Computed values

At the PET-OMAD-S (machine-learned potential) level, Nb4C3Hf (No. 194) (+3% biaxial strain in the (0001) plane) shows a volume of 14 Å³/atom.